Computed values

Q: What does HISS give for the As_N defect in beta-silicon nitride (3-coordinate N site, mean N–Si bond length 1.73 Å, spin-only moments 1 μB (charge +1) and 0 μB (charge 0), charge 0 in a higher-lying local minimum) (remark: one charge is never the lowest (negative U); such values missed their lab check)?
A: The lattice relaxation energy in charge state +1, starting from the relaxed structure of charge state 0 is 0.79 eV, the dimensionless Huang–Rhys coupling constant S for the defect relaxing in charge state +1 from its charge 0 geometry is 10, the effective vibrational quantum ħΩ at charge +1 along the generalized coordinate Q between charge states +1 and 0 is 68 meV, the lattice relaxation energy in charge state 0, starting from the relaxed structure of charge state +1 is 0.84 eV, the dimensionless Huang–Rhys coupling constant S for the defect relaxing in charge state 0 from its charge +1 geometry is 11 and the effective vibrational quantum ħΩ at charge 0 along the generalized coordinate Q between charge states +1 and 0 is 71 meV.

Task: estimate the r2SCAN result for the Li_i defect in monoclinic hafnium dioxide (N↑ − N↓ equivalent to 1 μB at q = 0 and 0 μB at q = -1) (remark: one charge is never the lowest (negative U); one charge would lose its carrier to a band; from an extrapolated curve; such values missed their lab check).
Answer: lattice relaxation energy in charge state -1, starting from the relaxed structure of charge state 0 0.54 eV and dimensionless Huang–Rhys coupling constant S for the defect relaxing in charge state -1 from its charge 0 geometry 14